| Crystal | Symmetry | Case | Method | Remark | Result |
|---|---|---|---|---|---|
| intermetallic NbCoCu4 | F-43m | ε_biax = +3% in the (001) plane | DFT-PBEsol | - | energy relative to the unstrained cell 20.99 meV/atom; mean in-plane stress, positive in tension 8.775 GPa |
| intermetallic ZrRuCoAl | F-43m | in the ZrRuCoGa lattice | HSEsol | doubtful | computed smallest direct gap 0.667 eV |
| Cd3HgS4 (cadmium mercury sulfide) | Amm2 | (010)-plane biaxial strain: +1.5%, cell clamped out of plane | DFT-r2SCAN | - | computed smallest direct gap 1.054 eV |
| CsSrCO3F | P-6m2 | -2% biaxial strain in the (11-20) plane | PET-OMat-S (machine-learned potential) | - | volume 17.8 Å³/atom |
| Cd2HfTiO6 | R3 | -3% uniaxial strain along [0001] | PET-OMat-S (machine-learned potential) | - | volume 12.7 Å³/atom |
| In4GaAs3Sb2 | Imm2 | ε_biax = +0.75% in the (010) plane | DFT-r2SCAN | - | lattice constant a 4.003 Å; lattice constant b 5.818 Å; lattice constant c 21.14 Å; density 6.728 g/cm³; mean distance to the nearest neighbour 2.804 Å; shortest distance from As to its first shell of neighbours 2.650 Å |
| Pt5SSe8Te | P3m1 | - | vdW-DF2 | doubtful: it includes the strain energy of another functional's geometry | formation energy -0.13 eV/atom |
| Ba3S (barium sulfide) | Cmme | - | DFT-PBEsol | - | density of states within about 0.2 eV of the Fermi level 0.906 states/eV per atom |
| CH3SiNO | Pnma | - | r²SCAN+D3(BJ) | - | computed band gap 6.23 eV |
| intermetallic Fe2RuMn3Ni2 | R3m | - | PET-OMat-S (machine-learned potential) | - | elastic constant C44 69.91 GPa; Poisson's ratio (Hill average) 0.238; longitudinal speed of sound in a polycrystal 5.276 km/s; transverse speed of sound in a polycrystal 3.092 km/s; elastic Debye temperature 452.0 K |
| rutile VO2 | P42/mnm | spins 90° spiral | DFT-PBEsol | - | energy relative to the parallel start 47.32 meV per V atom |
| GdZnSi (gadolinium zinc silicide) | P-6m2 | - | DFT-PBEsol | - | net magnetic moment 2.41 μB/atom |
| Zr4Te5S3 | Cm | - | DFT (LDA) | doubtful: it includes the strain energy of another functional's geometry | formation energy -1.15 eV/atom |
| CsBaTeF | P4/nmm | - | DFT-HSE06 | - | computed smallest direct gap 2.059 eV |
| K2CdH4 (potassium cadmium hydride) | I4/mmm | - | SevenNet-0 (machine-learned potential) | - | elastic constant C44 14.77 GPa; Poisson's ratio (Hill average) 0.250; longitudinal speed of sound in a polycrystal 3.676 km/s; transverse speed of sound in a polycrystal 2.121 km/s; elastic Debye temperature 275.8 K |
| Br | Cmce | - | HSE06+D3(BJ) | - | computed band gap 2.18 eV |
| defect chalcopyrite CoGa2S4 | - | spiral magnetic structure, 120° turn angle | DFT-HSE06 | - | net magnetic moment 0.00 μB/atom |
| Pb4HgSeTe4 | I4mm | - | DFT-r2SCAN | - | volume 32.9 Å³/atom |
| BaLaTi2N5 (barium lanthanum titanium nitride) | P4/mmm | - | SevenNet-l3i5 (machine-learned potential) | without LO-TO splitting | highest zone-center phonon frequency 731 cm-1 |
| SnTeS4 | P2/m | [100], [010] shear strain component = +1.5% | HSE06+D3 | - | mean distance to the nearest neighbour 2.579 Å; shortest distance from Sn to its first shell of neighbours 2.566 Å; longest distance from Sn to its first shell of neighbours 2.569 Å |
| intermetallic Y5LiIn4 | P4/mmm | pressurized to 1 GPa | DFT (LDA) | - | density of states within about 0.2 eV of the Fermi level 0.720 states/eV per atom |
| intermetallic Co2PtNi | Amm2 | - | DFT (LDA) | doubtful: the average over energy may be far from the value at the Fermi level itself, and can even change the other way | density of states within about 0.2 eV of the Fermi level 1.067 states/eV per atom; spin polarisation near the Fermi level -64.54 % |
| C7H8O2Te | P-1 | -0.75% strain applied along the [010] axis | HSE06+D3 | - | computed band gap 2.99 eV |
| intermetallic Ta2Ru | P-3m1 | - | MACE-MPA-0 (machine-learned potential) | - | volume 16.6 Å³/atom |